DFT results

1. AsB₃Ga₂InSb₅ (#25): PBEsol DOS near EF (about ±0.4 eV) 0.110 states/eV per atom, energy relative to the composition-weighted average of Ga₂B₄AsSb₅ and Ga₂In₄AsSb₅ in their Pmm2 forms 106.6 meV atom⁻¹
2. As₅Ca₈P (#82), neutral Ca vacancy (site 1 of 2), 28-atom supercell: MS-PBEl DOS near EF (about ±0.4 eV) 0.480 states/eV per atom
3. CoNa₂Se₂ (#72): LDA (remark: not the ground state) DOS near EF (about ±0.4 eV) 0.640 states/eV per atom, spin polarization P close to the Fermi level -56.40 %, largest local magnetic moment (spin contribution) 2.111 Bohr magnetons
4. CuSeY₂ (#11), neutral native Y interstitial, 32-atom supercell: PBEsol DOS near EF (about ±0.4 eV) 0.633 states/eV per atom
5. Ba₃LaO₄ (#12), neutral O vacancy (next to 5 Ba and 1 La), 32-atom supercell: r2SCAN DOS near EF (about ±0.4 eV) 0.327 states/eV per atom
6. MoTaW₅ (#42): r2SCAN+SOC DOS near EF (about ±0.4 eV) 0.405 states/eV per atom
7. PdPtSc₂ (#225): PBEsol DOS near EF (about ±0.4 eV) 0.673 states/eV per atom
8. YRhPtSi2 (I-4m2): r2SCAN DOS near EF (about ±0.4 eV) 0.493 states/eV per atom
9. CaTi2O4-type Fe₃O₄, substitutional vanadium on the Fe site (site 1 of 2), 1 out of 18: PBEsol (remark: not the ground state; doubtful: the cells may be in different spin or electronic states, so their differences needn't come from the stated change) DOS near EF (about ±0.4 eV) 0.729 states/eV per atom, spin polarization P close to the Fermi level -71.15 %, M_tot per cell 56.99 Bohr magnetons, largest local magnetic moment (spin contribution) 3.650 Bohr magnetons
10. CaMgSn6 (P4/mmm), neutral Ca-on-Mg antisite, 32-atom cell: PBEsol DOS near EF (about ±0.4 eV) 0.444 states/eV per atom
11. Ta5TiC5Si (Cm): HSE06 DOS near EF (about ±0.4 eV) 0.263 states/eV per atom
12. CrHf₂N₆Zr₃ (#164), substitutional Mo on the Hf site, 1 out of 6: r2SCAN+rVV10 DOS near EF (about ±0.4 eV) 0.293 states/eV per atom, spin polarization P close to the Fermi level -6.35 %, largest local magnetic moment (spin contribution) 2.308 Bohr magnetons